Calculated properties

| Crystal | Symmetry | Case | Method | Remark | Surface energy γ [J/m^2] |
|---|---|---|---|---|---|
| orthorhombic Li2PbTeO6 | #34 | (012) facet | r2SCAN+rVV10 | may be polar | 1.27 |